Simulation summary

magnesia, N_O-Vac_Mg pair, charge +1, spin 1, about Cs symmetry, nucleus: Mg with 5 O at 1.94 to 2.16 Å and 1 N at 2.17 Å, 2.17 Å from the atom with the most spin by PBEsol on HSE06 geometries → C_Q(²⁵Mg) 3.34 MHz, integrated spin magnetization in the atom's Voronoi volume 0.030 electrons